crystal; space group; method; lattice constant a [Å]; lattice constant b [Å]; lattice constant c [Å]; density [g/cm³]; mean distance to the nearest neighbour [Å]; shortest distance between two atoms [Å]
Hf3ZrO8; Immm; PBE; 6.470; 6.883; 6.891; 8.167; 2.096; 2.092